First-principles data

With PBE+D3(BJ), we obtain for TeCrO6 (Pm) a conduction-band effective mass of 0.96 m₀.
With r²SCAN, we obtain for CdIn2GeO6 (P-6m2) (2.5 GPa) a lattice parameter a of 3.484 angstrom, a cell parameter along the c axis of 12.26 angstrom, a volumetric mass density of 6.582 g/cm^3, a mean nearest-neighbor separation of 1.984 angstrom, a minimum first-shell distance around Cd of 2.011 angstrom and a maximum distance from Cd to its first-shell neighbors of 2.011 angstrom.
Calculations on VCo2NiSi2 (P21/m) with PBEsol yield a lattice parameter a of 5.532 angstrom, a lattice parameter b of 3.543 angstrom, a cell parameter along the c axis of 6.872 angstrom, a volumetric mass density of 6.994 g/cm^3, a mean nearest-neighbor separation of 2.288 angstrom and a conventional unit-cell parameter β of 90.20 °.
With LDA (VWN), we obtain for Co2PtNi (Pmmm) an average DOS within approximately ±0.2 eV of the Fermi level of 1.154 states/eV per atom, a Fermi velocity averaged over the Fermi surface of 2.795 10⁵ m/s, a spin polarization near the Fermi level of -69.00 % and a maximum atom-resolved spin moment of 1.730 Bohr magnetons.